[G0W0@ωB97X-D3(BJ)//ωB97X-D3(BJ)] gaseous WCl5(thf), name: pentachloro(tetrahydrofuran)tungsten (remark: not checked against measurements): binding energy of occupied level 31 (counted from the highest, with levels of like energy grouped) = 25.3 eV, binding energy of occupied level 32 (counted from the highest, with levels of like energy grouped) = 26.0 eV, binding energy of occupied level 33 (counted from the highest, with levels of like energy grouped) = 33.5 eV